According to ωB97M-V/SMD//B3LYP-D4, the oxidation of the Si–Si bond in the silicon cluster model SiF₃-SiH₂SiH₃ by HO₂⁻ in aqueous solution (stepwise oxidation mechanism, 3 additional explicit waters, etchant concentration 1 mol/L) (remark: this method missed its lab check) has an electronic energy of the fourth transition state relative to the separated reactants (2 Si-O bonds form, Si-Si breaks, O-O breaks and H transfer) of -77.5 kJ/mol and an electronic energy of the post-reaction complex with respect to the separated reactants of -672.0 kJ mol⁻¹.